Computed values

According to HSE06 + SOC, CaSr2PN [P4/mmm] has an undoped thermopower at 600 K with ∇T along a of -304 μV/K, an undoped thermopower at 900 K with ∇T along a of -189 μV/K, an intrinsic S_cc(600 K) of -48 μV/K and an intrinsic S_cc(900 K) of -29 μV/K.
At the r2SCAN with HSE06 band edges level, Ca on Mg's site in CaMgSi2O6 [C2/c] (in the growth that favours it most) shows a formation energy (E_F = E_g/2) of 0.03 eV.
At the DD-RSH-CAM level, a H interstitial defect (H_i) in scheelite-type yttrium vanadate shows an E(+1/0) - E_VBM of 2.90 eV and an E_CBM - E(+1/0) of 2.82 eV.
According to r2SCAN+rVV10, AlInAs2(001) [zincblende (100)] grown on SrHfO3(010) has a work per unit area to separate the interface into two free surfaces of 1.76 J/m^2, a d_min (film–substrate) of 1.76 angstrom and an interface dipole of 0.99 eV.
According to r2SCAN + SOC, Sc2MgTi intermetallic [P4/mmm] has a MAE density of 0.017 MJ/m³ and a magnetic anisotropy ΔE of 0.0093 meV per magnetic atom.
At the DFT-r2SCAN level, the 193Ir Mössbauer spectrum of RhIr2Ga4 [I4/mmm] shows an Ir quadrupole splitting of 0.64 mm/s, a main component V_zz of the EFG tensor at Ir of 4.17 ×10²¹ V/m² and an Ir quadrupolar asymmetry parameter η_Q of 0.02.
At the r2SCAN + SOC level, LaNi3Pt2 [P6/mmm] shows a MAE density of 0.29 MJ/m³ and a magnetic anisotropy ΔE of 0.059 meV per magnetic atom.
At the DFT-r2SCAN level, a neutral Ca monovacancy (V_Ca) in Ca2InN (calcium indium nitride) [Cmcm] (4c site (0, 0.28, 0.25), under Ca-rich conditions) (remark: ends as In on Ca's site beside a vacancy of In) shows an energy of formation of 2.1 eV.